Formula	Space group	Functional	HSE06+SOC band gap [eV]	Signed inversion gap at the HSE06 level (positive if normal, negative if inverted) [eV]
Y-Mg-Tl compound YMgTl	F-43m, cubic	HSE06 with spin-orbit coupling	0.38	0.98